Relaxed structures from a DFT study of the etch step *Ga + *NH2 + HCl(g) + H2O(g) → *Ga-Cl + H2O(g) + NH3(g) (HCl turning NH2 into NH3, with H2O as the proton's relay) on GaN(10-10), with one NH2 on each top Ga and one H on each top N

They can include metastable forms, forms that only their symmetry keeps from distorting, and reference structures, such as a clean host or a free molecule. Many lattices were held, and may come from another functional. Learned potentials proposed many of the starting structures, and made any amorphous part.

A slab (1 Cl, 48 Ga, 39 H, 60 N and 1 O atoms), relaxed in r2SCAN+rVV10 with the first 72 atoms held:
149
Lattice="10.8451 0 0 -4.9375 9.0948 0 0 0 30" pbc="T T F"
H 2.153 0.94 6
H 4.947 2.454 6.001
H 7.739 3.969 6
H -0.313 5.485 6.001
H 2.476 7.003 6
H 5.271 8.517 6.001
H 4.32 0.944 6.148
H 7.113 2.458 6.148
H -0.94 3.975 6.149
H 1.854 5.49 6.149
H 4.644 7.007 6.148
H -3.407 8.523 6.148
N 1.445 0.383 6.471
N 4.237 1.899 6.471
N 7.03 3.414 6.471
N -1.023 4.93 6.472
N 1.769 6.446 6.472
N 4.561 7.962 6.471
H 8.385 1.216 7.479
H 0.332 2.733 7.479
H 3.125 4.248 7.479
H 5.918 5.764 7.479
H -2.135 7.279 7.479
H 0.656 8.796 7.479
Ga 1.394 0.711 8.309
Ga 4.186 2.227 8.309
Ga 6.979 3.743 8.309
Ga -1.074 5.258 8.309
Ga 1.718 6.775 8.31
Ga 4.51 8.29 8.309
N 8.537 0.934 8.448
N 0.484 2.45 8.448
N 3.276 3.966 8.448
N 6.068 5.481 8.448
N -1.985 6.997 8.448
N 0.807 8.513 8.448
Ga 6.809 0.778 9.312
N 3.084 0.95 9.274
Ga -1.244 2.294 9.312
N 5.876 2.466 9.274
Ga 1.548 3.81 9.312
N 8.668 3.982 9.274
Ga 4.341 5.326 9.312
N 0.615 5.498 9.275
Ga -3.712 6.841 9.312
N 3.407 7.013 9.274
Ga -0.92 8.357 9.312
N 6.199 8.529 9.274
N 7.122 0.198 11.127
Ga 2.79 1.514 11.105
N -0.93 1.714 11.127
Ga 5.582 3.03 11.106
N 1.862 3.23 11.127
Ga 8.374 4.546 11.106
N 4.654 4.745 11.127
Ga 0.321 6.062 11.106
N -3.399 6.261 11.127
Ga 3.113 7.577 11.106
N -0.607 7.777 11.128
Ga 5.905 9.093 11.105
Ga 5.421 0.001 12.048
N 1.697 0.198 12.031
Ga 8.213 1.517 12.047
N 4.489 1.714 12.031
Ga 0.16 3.033 12.048
N 7.282 3.229 12.032
Ga 2.952 4.549 12.048
N -0.771 4.745 12.031
Ga 5.745 6.064 12.048
N 2.021 6.261 12.031
Ga -2.309 7.58 12.048
N 4.813 7.777 12.031
Ga 1.395 0.755 13.864
N 8.512 0.955 13.88
Ga 4.188 2.279 13.867
N 0.465 2.471 13.878
Ga 6.976 3.788 13.867
N 3.26 3.992 13.881
Ga -1.075 5.303 13.867
N 6.047 5.501 13.882
Ga 1.717 6.823 13.867
N -2.005 7.017 13.884
Ga 4.504 8.335 13.865
N 0.787 8.535 13.88
Ga 6.812 0.761 14.811
N 3.101 0.951 14.783
Ga 9.605 2.276 14.803
N 5.885 2.477 14.801
Ga 1.555 3.793 14.799
N 8.674 3.99 14.79
Ga 4.35 5.309 14.814
N 0.623 5.507 14.795
Ga 7.138 6.814 14.805
N 3.412 7.018 14.795
Ga -0.907 8.333 14.801
N 6.211 8.527 14.776
Ga 10.82 0.023 16.591
N 7.087 0.198 16.638
Ga 2.78 1.548 16.596
N 9.903 1.716 16.623
Ga 5.583 3.053 16.629
N 1.871 3.244 16.62
Ga 8.377 4.542 16.621
Ga 0.32 6.059 16.628
Ga 3.089 7.608 16.616
N 4.672 4.758 16.653
N 7.445 6.248 16.656
N -0.609 7.765 16.651
N 1.705 0.182 17.457
N 4.492 1.706 17.498
N 7.304 3.194 17.502
N -0.742 4.695 17.481
N 2.037 6.238 17.499
Ga -2.314 7.589 17.511
N 4.811 7.773 17.469
Ga 8.233 1.458 17.614
Ga 0.199 2.965 17.598
Ga 2.982 4.516 17.597
Ga 5.742 6.075 17.614
Ga 0.474 9.082 17.618
H 1.452 0.592 18.379
H 4.257 2.064 18.432
H 4.621 8.196 18.395
H 7.228 3.487 18.481
H -0.95 4.891 18.467
H 1.873 6.516 18.471
N 8.551 0.706 19.301
N 0.685 2.212 19.251
N 3.329 3.931 19.357
N 0.71 8.62 19.419
N 6.073 5.963 19.474
N -2.284 7.231 19.465
H 7.694 0.253 19.624
H 1.517 2.656 19.633
H 4.233 4.278 19.668
H -3.288 6.978 19.684
H 0.492 7.683 19.74
H -1.758 6.415 19.801
H 6.539 5.156 19.885
H 8.804 1.398 20.001
H -0.046 2.294 19.951
H 2.645 4.317 20.005
H 5.273 6.205 20.049
H -1.973 8.048 19.982
H 5.331 0.197 20.109
Cl -2.016 4.154 20.427
O 0.679 5.643 20.444
H -0.097 5.04 20.546
H 0.905 5.899 21.344

A slab (1 Cl, 48 Ga, 39 H, 60 N and 1 O atoms), relaxed in r2SCAN+rVV10 with the first 72 atoms held:
149
Lattice="10.8451 0 0 -4.9375 9.0948 0 0 0 30" pbc="T T F"
H 2.153 0.94 6
H 4.947 2.454 6.001
H 7.739 3.969 6
H -0.313 5.485 6.001
H 2.476 7.003 6
H 5.271 8.517 6.001
H 4.32 0.944 6.148
H 7.113 2.458 6.148
H -0.94 3.975 6.149
H 1.854 5.49 6.149
H 4.644 7.007 6.148
H -3.407 8.523 6.148
N 1.445 0.383 6.471
N 4.237 1.899 6.471
N 7.03 3.414 6.471
N -1.023 4.93 6.472
N 1.769 6.446 6.472
N 4.561 7.962 6.471
H 8.385 1.216 7.479
H 0.332 2.733 7.479
H 3.125 4.248 7.479
H 5.918 5.764 7.479
H -2.135 7.279 7.479
H 0.656 8.796 7.479
Ga 1.394 0.711 8.309
Ga 4.186 2.227 8.309
Ga 6.979 3.743 8.309
Ga -1.074 5.258 8.309
Ga 1.718 6.775 8.31
Ga 4.51 8.29 8.309
N 8.537 0.934 8.448
N 0.484 2.45 8.448
N 3.276 3.966 8.448
N 6.068 5.481 8.448
N -1.985 6.997 8.448
N 0.807 8.513 8.448
Ga 6.809 0.778 9.312
N 3.084 0.95 9.274
Ga -1.244 2.294 9.312
N 5.876 2.466 9.274
Ga 1.548 3.81 9.312
N 8.668 3.982 9.274
Ga 4.341 5.326 9.312
N 0.615 5.498 9.275
Ga -3.712 6.841 9.312
N 3.407 7.013 9.274
Ga -0.92 8.357 9.312
N 6.199 8.529 9.274
N 7.122 0.198 11.127
Ga 2.79 1.514 11.105
N -0.93 1.714 11.127
Ga 5.582 3.03 11.106
N 1.862 3.23 11.127
Ga 8.374 4.546 11.106
N 4.654 4.745 11.127
Ga 0.321 6.062 11.106
N -3.399 6.261 11.127
Ga 3.113 7.577 11.106
N -0.607 7.777 11.128
Ga 5.905 9.093 11.105
Ga 5.421 0.001 12.048
N 1.697 0.198 12.031
Ga 8.213 1.517 12.047
N 4.489 1.714 12.031
Ga 0.16 3.033 12.048
N 7.282 3.229 12.032
Ga 2.952 4.549 12.048
N -0.771 4.745 12.031
Ga 5.745 6.064 12.048
N 2.021 6.261 12.031
Ga -2.309 7.58 12.048
N 4.813 7.777 12.031
Ga 1.395 0.755 13.865
N 8.517 0.955 13.88
Ga 4.188 2.276 13.867
N 0.464 2.469 13.876
Ga 6.979 3.787 13.867
N 3.258 3.989 13.876
Ga -1.075 5.304 13.866
N 6.051 5.502 13.88
Ga 1.718 6.824 13.868
N -2.003 7.02 13.886
Ga 4.508 8.336 13.867
N 0.791 8.537 13.884
Ga 6.823 0.756 14.814
N 3.097 0.952 14.784
Ga -1.235 2.273 14.804
N 5.89 2.469 14.792
Ga 1.555 3.791 14.798
N 8.678 3.988 14.795
Ga 4.348 5.308 14.802
N 0.622 5.505 14.787
Ga 7.139 6.817 14.805
N 3.417 7.022 14.798
Ga -0.905 8.338 14.806
N 6.21 8.53 14.79
Ga 10.83 0.02 16.61
Ga 2.773 1.543 16.601
N 9.906 1.715 16.629
Ga 5.58 3.057 16.611
N 1.861 3.237 16.619
Ga -2.469 4.552 16.622
N 4.66 4.752 16.624
Ga 0.324 6.065 16.616
Ga 3.102 7.589 16.628
N 7.123 0.198 16.652
N -3.395 6.255 16.651
N -0.595 7.777 16.654
N 1.714 0.17 17.48
N 4.491 1.709 17.468
N 7.3 3.205 17.508
N -0.744 4.703 17.493
N 2.037 6.226 17.478
Ga -2.301 7.578 17.535
N 4.832 7.752 17.497
Ga 8.232 1.486 17.612
Ga 0.196 2.976 17.6
Ga 2.979 4.509 17.591
Ga 5.757 6.024 17.611
Ga 0.499 9.087 17.609
H 1.506 0.587 18.406
H 4.293 1.977 18.438
H 7.063 3.572 18.439
H -0.91 5.034 18.448
H 4.701 8.109 18.448
H 1.846 6.447 18.465
N 0.599 2.245 19.272
N 8.637 0.936 19.375
N 3.225 4.02 19.395
N 6.048 5.364 19.354
N 0.754 8.777 19.461
H 4.217 4.033 19.623
H 8.16 0.095 19.685
H 6.899 5.757 19.749
Cl -1.946 6.976 19.656
H 6.311 0.422 19.79
H -0.199 1.876 19.778
H 1.183 2.826 19.864
H -0.137 8.999 19.921
H 2.784 4.724 19.989
H 5.303 5.635 19.99
H 8.461 1.635 20.091
H 1.147 7.287 20.119
O 1.401 6.344 20.4
H 3.159 2.183 20.47
H 0.575 5.972 20.726
H 2.42 0.758 20.77
N 3.321 1.226 20.795
H 3.601 1.273 21.77

A slab (1 Cl, 48 Ga, 39 H, 60 N and 1 O atoms), relaxed in r2SCAN+rVV10 with the first 72 atoms held:
149
Lattice="10.8451 0 0 -4.9375 9.0948 0 0 0 30" pbc="T T F"
H 2.153 0.94 6
H 4.947 2.454 6.001
H 7.739 3.969 6
H -0.313 5.485 6.001
H 2.476 7.003 6
H 5.271 8.517 6.001
H 4.32 0.944 6.148
H 7.113 2.458 6.148
H -0.94 3.975 6.149
H 1.854 5.49 6.149
H 4.644 7.007 6.148
H -3.407 8.523 6.148
N 1.445 0.383 6.471
N 4.237 1.899 6.471
N 7.03 3.414 6.471
N -1.023 4.93 6.472
N 1.769 6.446 6.472
N 4.561 7.962 6.471
H 8.385 1.216 7.479
H 0.332 2.733 7.479
H 3.125 4.248 7.479
H 5.918 5.764 7.479
H -2.135 7.279 7.479
H 0.656 8.796 7.479
Ga 1.394 0.711 8.309
Ga 4.186 2.227 8.309
Ga 6.979 3.743 8.309
Ga -1.074 5.258 8.309
Ga 1.718 6.775 8.31
Ga 4.51 8.29 8.309
N 8.537 0.934 8.448
N 0.484 2.45 8.448
N 3.276 3.966 8.448
N 6.068 5.481 8.448
N -1.985 6.997 8.448
N 0.807 8.513 8.448
Ga 6.809 0.778 9.312
N 3.084 0.95 9.274
Ga -1.244 2.294 9.312
N 5.876 2.466 9.274
Ga 1.548 3.81 9.312
N 8.668 3.982 9.274
Ga 4.341 5.326 9.312
N 0.615 5.498 9.275
Ga -3.712 6.841 9.312
N 3.407 7.013 9.274
Ga -0.92 8.357 9.312
N 6.199 8.529 9.274
N 7.122 0.198 11.127
Ga 2.79 1.514 11.105
N -0.93 1.714 11.127
Ga 5.582 3.03 11.106
N 1.862 3.23 11.127
Ga 8.374 4.546 11.106
N 4.654 4.745 11.127
Ga 0.321 6.062 11.106
N -3.399 6.261 11.127
Ga 3.113 7.577 11.106
N -0.607 7.777 11.128
Ga 5.905 9.093 11.105
Ga 5.421 0.001 12.048
N 1.697 0.198 12.031
Ga 8.213 1.517 12.047
N 4.489 1.714 12.031
Ga 0.16 3.033 12.048
N 7.282 3.229 12.032
Ga 2.952 4.549 12.048
N -0.771 4.745 12.031
Ga 5.745 6.064 12.048
N 2.021 6.261 12.031
Ga -2.309 7.58 12.048
N 4.813 7.777 12.031
Ga 1.396 0.757 13.867
N 8.517 0.955 13.877
Ga 4.186 2.276 13.865
N 0.464 2.47 13.876
Ga 6.979 3.79 13.867
N 3.255 3.987 13.877
Ga -1.073 5.307 13.867
N 6.05 5.504 13.883
Ga 1.718 6.825 13.867
N -2.007 7.019 13.885
Ga 4.511 8.337 13.865
N 0.785 8.535 13.881
Ga 6.818 0.758 14.803
N 3.098 0.956 14.791
Ga 9.608 2.275 14.802
N 5.887 2.472 14.79
Ga 1.555 3.789 14.8
N -2.166 3.992 14.793
Ga 4.347 5.303 14.803
N 0.627 5.506 14.792
Ga 7.14 6.818 14.815
N 3.42 7.019 14.79
Ga -0.913 8.335 14.811
N 6.212 8.532 14.79
Ga 10.832 0.022 16.608
N 7.114 0.195 16.63
Ga 2.781 1.541 16.61
N 9.904 1.714 16.625
Ga 5.571 3.047 16.611
N 1.851 3.232 16.627
Ga -2.476 4.562 16.617
N 4.642 4.742 16.633
Ga 0.319 6.076 16.614
Ga 3.11 7.599 16.611
N -0.615 7.77 16.65
N 7.437 6.26 16.66
N 1.708 0.186 17.478
N 4.508 1.686 17.501
N 7.298 3.199 17.48
N -0.749 4.719 17.492
N 2.044 6.238 17.495
N 4.833 7.756 17.5
Ga 8.226 1.475 17.6
Ga 0.169 2.986 17.604
Ga 2.954 4.505 17.601
Ga 5.74 6.026 17.603
Ga -2.304 7.562 17.6
Ga 0.5 9.057 17.605
H 1.536 0.555 18.423
H 4.326 2.063 18.439
H 7.143 3.517 18.438
H -0.944 5.047 18.442
H 1.886 6.613 18.436
H 4.651 8.139 18.437
N 8.568 0.861 19.344
N 0.512 2.317 19.332
N 3.261 3.837 19.339
N 0.883 8.422 19.345
N 5.962 5.367 19.374
N -2.057 7.078 19.424
H 5.246 4.655 19.543
H 7.861 0.188 19.638
H -0.202 1.63 19.578
H 2.562 3.129 19.569
H 0.283 7.658 19.641
H -2.962 7.004 19.889
H -1.598 7.837 19.924
H 8.577 1.604 20.04
H 7.43 4.71 20.016
H 5.771 0.025 20.081
H 0.467 3.021 20.063
H 3.21 4.529 20.082
H 5.825 6.059 20.109
H -2.014 5.276 20.185
O 8.312 4.487 20.457
H 7.775 5.218 21.778
Cl 7.206 6.069 22.665

A slab (1 Cl, 48 Ga, 39 H, 60 N and 1 O atoms), relaxed in r2SCAN+rVV10 with the first 72 atoms held:
149
Lattice="10.8451 0 0 -4.9375 9.0948 0 0 0 30" pbc="T T F"
H 2.153 0.94 6
H 4.947 2.454 6.001
H 7.739 3.969 6
H -0.313 5.485 6.001
H 2.476 7.003 6
H 5.271 8.517 6.001
H 4.32 0.944 6.148
H 7.113 2.458 6.148
H -0.94 3.975 6.149
H 1.854 5.49 6.149
H 4.644 7.007 6.148
H -3.407 8.523 6.148
N 1.445 0.383 6.471
N 4.237 1.899 6.471
N 7.03 3.414 6.471
N -1.023 4.93 6.472
N 1.769 6.446 6.472
N 4.561 7.962 6.471
H 8.385 1.216 7.479
H 0.332 2.733 7.479
H 3.125 4.248 7.479
H 5.918 5.764 7.479
H -2.135 7.279 7.479
H 0.656 8.796 7.479
Ga 1.394 0.711 8.309
Ga 4.186 2.227 8.309
Ga 6.979 3.743 8.309
Ga -1.074 5.258 8.309
Ga 1.718 6.775 8.31
Ga 4.51 8.29 8.309
N 8.537 0.934 8.448
N 0.484 2.45 8.448
N 3.276 3.966 8.448
N 6.068 5.481 8.448
N -1.985 6.997 8.448
N 0.807 8.513 8.448
Ga 6.809 0.778 9.312
N 3.084 0.95 9.274
Ga -1.244 2.294 9.312
N 5.876 2.466 9.274
Ga 1.548 3.81 9.312
N 8.668 3.982 9.274
Ga 4.341 5.326 9.312
N 0.615 5.498 9.275
Ga -3.712 6.841 9.312
N 3.407 7.013 9.274
Ga -0.92 8.357 9.312
N 6.199 8.529 9.274
N 7.122 0.198 11.127
Ga 2.79 1.514 11.105
N -0.93 1.714 11.127
Ga 5.582 3.03 11.106
N 1.862 3.23 11.127
Ga 8.374 4.546 11.106
N 4.654 4.745 11.127
Ga 0.321 6.062 11.106
N -3.399 6.261 11.127
Ga 3.113 7.577 11.106
N -0.607 7.777 11.128
Ga 5.905 9.093 11.105
Ga 5.421 0.001 12.048
N 1.697 0.198 12.031
Ga 8.213 1.517 12.047
N 4.489 1.714 12.031
Ga 0.16 3.033 12.048
N 7.282 3.229 12.032
Ga 2.952 4.549 12.048
N -0.771 4.745 12.031
Ga 5.745 6.064 12.048
N 2.021 6.261 12.031
Ga -2.309 7.58 12.048
N 4.813 7.777 12.031
Ga 1.396 0.758 13.865
N 8.515 0.955 13.878
Ga 4.186 2.278 13.866
N 0.464 2.471 13.878
Ga 6.979 3.79 13.869
N 3.255 3.989 13.88
Ga -1.075 5.306 13.867
N 6.047 5.501 13.882
Ga 1.715 6.823 13.867
N -2.008 7.018 13.881
Ga 4.51 8.336 13.864
N 0.785 8.535 13.878
Ga 6.814 0.758 14.802
N 3.098 0.959 14.789
Ga 9.608 2.275 14.803
N 5.885 2.475 14.797
Ga 1.552 3.791 14.804
N -2.166 3.991 14.798
Ga 4.347 5.301 14.809
N 0.623 5.505 14.795
Ga 7.14 6.816 14.81
N 3.419 7.017 14.788
Ga -0.915 8.336 14.804
N 6.213 8.531 14.785
Ga -0.01 0.026 16.6
N 7.104 0.192 16.628
Ga 2.778 1.543 16.607
N 9.905 1.716 16.627
Ga 5.574 3.05 16.621
N 1.851 3.236 16.632
Ga -2.47 4.556 16.627
N 4.642 4.746 16.649
Ga 0.307 6.077 16.62
Ga 3.101 7.599 16.606
N -0.622 7.773 16.633
N 7.436 6.251 16.652
N 1.71 0.186 17.471
N 4.505 1.691 17.504
N 7.301 3.193 17.492
N -0.75 4.717 17.518
N 2.035 6.246 17.494
N 4.828 7.763 17.484
Ga 8.226 1.462 17.59
Ga 0.171 2.986 17.617
Ga 2.943 4.518 17.607
Ga 5.745 6.044 17.589
Ga -2.311 7.562 17.594
Ga 0.487 9.049 17.603
H 1.533 0.563 18.412
H 1.856 6.624 18.433
H 4.646 8.152 18.418
H 4.335 2.04 18.453
H 7.178 3.467 18.47
H -0.921 5.08 18.465
N 8.553 0.798 19.326
N 0.544 2.267 19.319
N 0.818 8.381 19.339
N 3.257 3.956 19.392
N 5.905 5.506 19.432
N -2.011 6.999 19.355
H 7.822 0.145 19.604
H -0.17 1.579 19.562
H 2.661 3.152 19.598
H 5.108 4.881 19.613
H 0.127 7.677 19.602
H -2.739 6.392 19.714
H 8.579 1.532 20.029
H 5.766 6.313 20.039
H -1.91 7.748 20.033
H 0.507 2.965 20.059
H 2.963 4.661 20.066
H 7.047 4.678 20.081
H 0.807 9.076 20.079
O 7.777 4.028 20.486
H -1.674 4.522 20.996
H 7.356 3.622 21.252
Cl -0.449 4.826 21.506

A slab (1 Cl, 48 Ga, 39 H, 60 N and 1 O atoms), relaxed in r2SCAN+rVV10 with the first 72 atoms held:
149
Lattice="10.8451 0 0 -4.9375 9.0948 0 0 0 30" pbc="T T F"
H 2.153 0.94 6
H 4.947 2.454 6.001
H 7.739 3.969 6
H -0.313 5.485 6.001
H 2.476 7.003 6
H 5.271 8.517 6.001
H 4.32 0.944 6.148
H 7.113 2.458 6.148
H -0.94 3.975 6.149
H 1.854 5.49 6.149
H 4.644 7.007 6.148
H -3.407 8.523 6.148
N 1.445 0.383 6.471
N 4.237 1.899 6.471
N 7.03 3.414 6.471
N -1.023 4.93 6.472
N 1.769 6.446 6.472
N 4.561 7.962 6.471
H 8.385 1.216 7.479
H 0.332 2.733 7.479
H 3.125 4.248 7.479
H 5.918 5.764 7.479
H -2.135 7.279 7.479
H 0.656 8.796 7.479
Ga 1.394 0.711 8.309
Ga 4.186 2.227 8.309
Ga 6.979 3.743 8.309
Ga -1.074 5.258 8.309
Ga 1.718 6.775 8.31
Ga 4.51 8.29 8.309
N 8.537 0.934 8.448
N 0.484 2.45 8.448
N 3.276 3.966 8.448
N 6.068 5.481 8.448
N -1.985 6.997 8.448
N 0.807 8.513 8.448
Ga 6.809 0.778 9.312
N 3.084 0.95 9.274
Ga -1.244 2.294 9.312
N 5.876 2.466 9.274
Ga 1.548 3.81 9.312
N 8.668 3.982 9.274
Ga 4.341 5.326 9.312
N 0.615 5.498 9.275
Ga -3.712 6.841 9.312
N 3.407 7.013 9.274
Ga -0.92 8.357 9.312
N 6.199 8.529 9.274
N 7.122 0.198 11.127
Ga 2.79 1.514 11.105
N -0.93 1.714 11.127
Ga 5.582 3.03 11.106
N 1.862 3.23 11.127
Ga 8.374 4.546 11.106
N 4.654 4.745 11.127
Ga 0.321 6.062 11.106
N -3.399 6.261 11.127
Ga 3.113 7.577 11.106
N -0.607 7.777 11.128
Ga 5.905 9.093 11.105
Ga 5.421 0.001 12.048
N 1.697 0.198 12.031
Ga 8.213 1.517 12.047
N 4.489 1.714 12.031
Ga 0.16 3.033 12.048
N 7.282 3.229 12.032
Ga 2.952 4.549 12.048
N -0.771 4.745 12.031
Ga 5.745 6.064 12.048
N 2.021 6.261 12.031
Ga -2.309 7.58 12.048
N 4.813 7.777 12.031
Ga 1.392 0.756 13.867
N 8.519 0.956 13.877
Ga 4.183 2.276 13.867
N 0.463 2.47 13.879
Ga 6.976 3.79 13.866
N 3.254 3.987 13.881
Ga -1.076 5.304 13.866
N 6.049 5.504 13.883
Ga 1.717 6.824 13.864
N -2.007 7.018 13.882
Ga 4.51 8.336 13.866
N 0.787 8.536 13.877
Ga 6.819 0.759 14.8
N 3.092 0.956 14.795
Ga 9.607 2.274 14.805
N 5.884 2.472 14.791
Ga 1.554 3.785 14.806
N 8.674 3.988 14.792
Ga 4.348 5.303 14.807
N 0.628 5.502 14.785
Ga 7.14 6.82 14.816
N 3.417 7.017 14.789
Ga -0.913 8.337 14.801
N 6.21 8.533 14.796
Ga 10.834 0.017 16.616
N 7.127 0.202 16.624
Ga 2.773 1.523 16.617
N -0.931 1.715 16.633
Ga 5.568 3.051 16.611
N 1.854 3.222 16.642
Ga 8.359 4.566 16.615
N 4.641 4.745 16.64
Ga 0.314 6.089 16.601
Ga 3.106 7.597 16.609
N -0.605 7.789 16.629
N 7.437 6.268 16.658
N 1.704 0.171 17.512
N 4.501 1.685 17.495
N 7.291 3.195 17.49
N -0.757 4.73 17.461
N 2.036 6.238 17.497
N 4.826 7.755 17.494
Ga 8.237 1.483 17.601
Ga 0.165 3.007 17.599
Ga 2.95 4.513 17.603
Ga 5.747 6.03 17.611
Ga -2.279 7.554 17.607
Ga 0.519 9.062 17.597
H 7.131 3.537 18.441
H -0.935 5.05 18.416
H 1.808 6.6 18.433
H 4.594 8.083 18.438
H 1.495 0.535 18.45
H 4.371 2.023 18.451
N 8.558 0.823 19.341
N 0.908 8.455 19.337
N 0.412 2.462 19.387
N 3.315 3.978 19.38
N 5.974 5.423 19.389
N -1.826 6.99 19.354
H 9.54 0.9 19.596
H 2.958 3.066 19.645
H 5.164 4.843 19.63
H -0.866 7.267 19.561
H 1.871 8.697 19.578
H 1.087 3.069 19.846
H -0.448 2.607 19.914
H 7.395 4.717 20.042
H -2.087 5.377 20.002
H 8.058 1.33 20.067
H 2.989 4.623 20.094
H 6.013 6.167 20.085
H -2.4 7.369 20.106
H 0.327 8.838 20.078
O 8.317 4.587 20.438
H -2.856 5.418 21.611
Cl -3.252 6.438 22.483

A slab (1 Cl, 48 Ga, 34 H and 59 N atoms), relaxed in r2SCAN+rVV10 with the first 72 atoms held:
142
Lattice="10.8451 0 0 -4.9375 9.0948 0 0 0 30" pbc="T T F"
H 2.153 0.94 6
H 4.947 2.454 6.001
H 7.739 3.969 6
H -0.313 5.485 6.001
H 2.476 7.003 6
H 5.271 8.517 6.001
H 4.32 0.944 6.148
H 7.113 2.458 6.148
H -0.94 3.975 6.149
H 1.854 5.49 6.149
H 4.644 7.007 6.148
H -3.407 8.523 6.148
N 1.445 0.383 6.471
N 4.237 1.899 6.471
N 7.03 3.414 6.471
N -1.023 4.93 6.472
N 1.769 6.446 6.472
N 4.561 7.962 6.471
H 8.385 1.216 7.479
H 0.332 2.733 7.479
H 3.125 4.248 7.479
H 5.918 5.764 7.479
H -2.135 7.279 7.479
H 0.656 8.796 7.479
Ga 1.394 0.711 8.309
Ga 4.186 2.227 8.309
Ga 6.979 3.743 8.309
Ga -1.074 5.258 8.309
Ga 1.718 6.775 8.31
Ga 4.51 8.29 8.309
N 8.537 0.934 8.448
N 0.484 2.45 8.448
N 3.276 3.966 8.448
N 6.068 5.481 8.448
N -1.985 6.997 8.448
N 0.807 8.513 8.448
Ga 6.809 0.778 9.312
N 3.084 0.95 9.274
Ga -1.244 2.294 9.312
N 5.876 2.466 9.274
Ga 1.548 3.81 9.312
N 8.668 3.982 9.274
Ga 4.341 5.326 9.312
N 0.615 5.498 9.275
Ga -3.712 6.841 9.312
N 3.407 7.013 9.274
Ga -0.92 8.357 9.312
N 6.199 8.529 9.274
N 7.122 0.198 11.127
Ga 2.79 1.514 11.105
N -0.93 1.714 11.127
Ga 5.582 3.03 11.106
N 1.862 3.23 11.127
Ga 8.374 4.546 11.106
N 4.654 4.745 11.127
Ga 0.321 6.062 11.106
N -3.399 6.261 11.127
Ga 3.113 7.577 11.106
N -0.607 7.777 11.128
Ga 5.905 9.093 11.105
Ga 5.421 0.001 12.048
N 1.697 0.198 12.031
Ga 8.213 1.517 12.047
N 4.489 1.714 12.031
Ga 0.16 3.033 12.048
N 7.282 3.229 12.032
Ga 2.952 4.549 12.048
N -0.771 4.745 12.031
Ga 5.745 6.064 12.048
N 2.021 6.261 12.031
Ga -2.309 7.58 12.048
N 4.813 7.777 12.031
Ga 1.395 0.758 13.866
N 8.518 0.956 13.877
Ga 4.185 2.277 13.865
N 0.465 2.471 13.877
Ga 6.98 3.787 13.865
N 3.254 3.988 13.877
Ga -1.073 5.307 13.866
N 6.047 5.5 13.88
Ga 1.72 6.825 13.868
N -2.004 7.021 13.884
Ga 4.509 8.337 13.866
N 0.788 8.536 13.882
Ga 6.821 0.76 14.807
N 3.096 0.956 14.794
Ga 9.609 2.273 14.802
N 5.886 2.471 14.787
Ga 1.554 3.789 14.8
N -2.163 3.99 14.788
Ga 4.346 5.303 14.807
N 0.626 5.507 14.795
Ga 7.134 6.817 14.8
N 3.42 7.02 14.793
Ga -0.908 8.34 14.804
N 6.211 8.533 14.792
Ga 10.827 0.015 16.612
N 7.122 0.197 16.633
Ga 2.785 1.549 16.611
N 9.906 1.711 16.628
Ga 5.579 3.055 16.61
N 1.848 3.235 16.629
Ga 8.366 4.555 16.613
N 4.637 4.744 16.632
Ga 0.323 6.076 16.62
N 7.437 6.258 16.64
Ga 3.114 7.597 16.618
N -0.604 7.778 16.652
N 1.712 0.183 17.485
N 4.507 1.697 17.493
N 7.304 3.2 17.484
N -0.753 4.72 17.496
N 2.041 6.243 17.502
Ga -2.314 7.574 17.522
N 4.841 7.743 17.505
Ga 8.223 1.486 17.606
Ga 0.168 2.988 17.598
Ga 2.954 4.51 17.605
Ga 5.751 6.005 17.623
Ga 0.509 9.075 17.614
H 1.548 0.533 18.437
H 4.332 2.069 18.435
H 7.077 3.62 18.404
H -0.945 5.04 18.449
H 1.861 6.623 18.44
H 4.671 8.12 18.446
N 8.588 0.834 19.341
N 0.492 2.319 19.33
N 3.239 3.85 19.348
N 6.072 5.189 19.277
N 0.891 8.476 19.363
H 7.917 0.114 19.602
H -0.222 1.636 19.584
H 2.543 3.142 19.579
H 5.263 4.697 19.648
Cl -2.087 7.02 19.666
H 0.103 7.949 19.736
H 5.948 0.159 20.008
H 6.496 5.755 20.001
H 8.539 1.545 20.066
H 0.499 3.016 20.068
H 3.19 4.55 20.082
